Simulation summary

Crystal & measured & Functional & Density [g/cm³] & Mean distance to the nearest neighbour [Å] & Lattice constant a [Å] & Shortest distance from Mo to another atom [Å] \\
\hline
zincblende MoN & MoN (phase not stated): density 9180 kg/m³ & DFT (r2SCAN) & 7.340 & 2.007 & 4.634 & 2.007 \\